r2SCAN+rVV10//rev-vdW-DF2 run on cyclo[C(O)CCH2CHCCCH2CH2]_ads → cyclo[CCCH2CH2CCCH2CH]_ads + O_ads at the iridium (100) surface (remark: not checked against measurements) finished: surface reaction energy ΔE, each adsorbate in its own cell = 0.15 eV